Computed values

ordered Mg0.5Zn0.5S0.5Se0.5 (R3m, #160), biaxial ε∥ = -2.4%, (10-10) plane
functional: LDA (VWN)
computed smallest direct gap: 1.703 eV

ordered Ba2Mg0.5Cd0.5 (P4/mmm, #123)
functional: DFT (PBEsol)
single-crystal elastic constant C33: 20.01 GPa
single-crystal elastic constant C44: 11.51 GPa
ν (Hill average): 0.217
longitudinal sound velocity vl (polycrystalline): 2.545 km s⁻¹
polycrystalline transverse sound velocity: 1.530 km s⁻¹
elastic Debye temperature θD: 141.7 K

BaN2Sn (P4/nmm, #129)
functional: HSE06 hybrid DFT
computed band gap: 1.02 eV

BaGeSiZn2 (I4mm, #107)
functional: DFT (PBEsol)
bulk modulus: 66 GPa

Cs2PdH6 (Fm-3m), at 3 GPa
functional: DFT (PBEsol)
remark: without LO-TO splitting
highest optical phonon frequency at Γ: 1977 cm⁻¹

Pb4SiGe3 (Pmm2)
functional: DFT-LDA
remark: doubtful: it includes the strain energy of another functional's geometry
ΔEf: 0.27 eV/atom

AgFeI4 (I-4)
functional: AM05
remark: not the ground state
single-crystal elastic constant C44: 7.18 GPa
maximum spin magnetic moment on a single atom: 3.521 Bohr magnetons
ν (Hill average): 0.287
longitudinal sound velocity vl (polycrystalline): 1.819 km s⁻¹
polycrystalline transverse sound velocity: 0.993 km s⁻¹
elastic Debye temperature θD: 99.15 K

AsGa5InN5 (P3m1, #156)
functional: DFT (PBEsol)
Hill-averaged shear modulus GH: 62.09 GPa
Young's modulus E in the Hill approximation: 162.0 GPa
single-crystal elastic constant C11: 228.7 GPa
single-crystal elastic constant C12: 90.47 GPa
single-crystal elastic constant C13: 82.68 GPa
single-crystal elastic constant C33: 277.6 GPa